Calculated properties

[MACE-MPA-0 (machine-learned potential)] Ti3CrN4 (Pm-3m) (remark: doubtful: the cell and its end members may not have kept one structure): mixing energy relative to TiN and CrN in the Fm3̄m structure = -3.784 meV/atom
[AM05] CrTiN₂ (P4/mmm) (remark: doubtful: it includes the strain energy of another functional's geometry): mixing energy relative to TiN and CrN in the Fm3̄m structure = -45.93 meV/atom